Calculated properties

| Formula | Space group | Theory | Mixing enthalpy with respect to C2/c HgO and C2/c CdO [meV per atom] |
|---|---|---|---|
| CdHg5O6 | P-1 | rev-vdW-DF2 | 14.27 |